First-principles data

PET-OMat-S (machine-learned potential) predicts that Br2CdI2Sn (C2/m) (remark: doubtful: it includes the strain energy of another functional's geometry) has an alloy formation enthalpy from the C2/m parent compounds CdSnBr4 and CdSnI4 of 3.254 meV atom⁻¹.